formula	symmetry	system	functional	remark	fraction of the ballistic conductance carried by the adsorbed N atoms [%]	proportion of the total ballistic conductance G_bal in atomic plane 1 from the top (a plane of aluminum) [%]	proportion of the total ballistic conductance G_bal in atomic plane 2 from the top (a plane of aluminum) [%]	proportion of the total ballistic conductance G_bal in atomic plane 3 from the top (a plane of copper) [%]	proportion of the total ballistic conductance G_bal in atomic plane 4 from the top (a plane of aluminum) [%]	proportion of the total ballistic conductance G_bal in atomic plane 5 from the top (a plane of aluminum) [%]
CuAl2	I4/mcm	freestanding 1.1-nm-thick (100)-oriented thin film, 11 atomic layers, Al termination on both faces, as-cut d12 = 1.09 Å to the subsurface Al layer, ordered N overlayer on the top face, coverage 3.5 atoms nm⁻², T = 300 K, I ∥ [001], atomic-sphere projection	DFT (r2SCAN)	partly reconstructed from the ideal cut	4.2	7.6	4.5	16.5	5.9	6.6